When Ag₂O₃ (Fdd2, orthorhombic) is calculated with DFT-r2SCAN, the upper bound on the polarization switching barrier is 99.9 meV per atom, the polar well depth ΔE per atom (upper bound) is 81.2 meV per atom and the total-energy difference E(nonpolar reference) − E(polar) is 81.2 meV per atom.

We ran DFT-r2SCAN on Ca₂O₈Ti₃ (P6₃mc, hexagonal) and found that its upper bound on the polarization switching barrier is 339 meV per atom, its polar well depth ΔE per atom (upper bound) is 88.0 meV per atom, its upper bound on the ideal switching field is 810 MV/cm and its total-energy difference E(nonpolar reference) − E(polar) is 88.0 meV per atom.

We ran DFT-r2SCAN on B₅Be₆CsNa₂O₁₅ (C2, monoclinic) and found that its upper bound on the polarization switching barrier is 307 meV per atom, its upper bound on the ideal switching field is 146 MV/cm and its total-energy difference E(nonpolar reference) − E(polar) is 307 meV per atom.

When B₃Ca₄LaO₁₀ (Cm, monoclinic) is calculated with DFT-r2SCAN, the upper bound on the polarization switching barrier is 157 meV per atom, the polar well depth ΔE per atom (upper bound) is 137 meV per atom, the upper bound on the ideal switching field is 167 MV/cm and the total-energy difference E(nonpolar reference) − E(polar) is 137 meV per atom.